| Crystal | Space group | Case | Theory | Remark | Result |
|---|---|---|---|---|---|
| gallium phosphide | P63mc | four-layer cubic inclusion on (0001), both faces combined, in a supercell with a 57 Å repeat | r2SCAN | not checked against measurements; a shift away from the gap comes only from the repetition | theoretical band gap narrowing -0.022 eV; valence band edge relative to the perfect crystal's -0.010 eV; conduction band edge relative to the perfect crystal's 0.012 eV |
| P_S–V_S complex with the vacancy across the layer in free-standing monolayer 2H-WS2 | - | - | rev-vdW-DF2 | not checked against measurements | formation energy when neutral (from black P and α-S) 4.96 eV |